| formula | symmetry | case | method | strongest Raman line between 700 and 1400 cm⁻¹ [cm⁻¹] | scattering efficiency of the strongest Raman line between 700 and 1400 cm⁻¹ [10⁻⁹ per cm and steradian] | scattering efficiency of all the Raman lines between 700 and 1400 cm⁻¹, longitudinal ones aside [10⁻⁹ per cm and steradian] | share of the strongest Raman line between 700 and 1400 cm⁻¹ in the area of all above 50 cm⁻¹, longitudinal ones aside [%] | highest vibration at Γ, without the longitudinal shift [cm⁻¹] |
|---|---|---|---|---|---|---|---|---|
| O6 Se2 Ti1 | P-3, #147 | window: 700 1400 | DFT (r2SCAN) | 929 | 5.3 | 5.3 | 0.0 | 929 |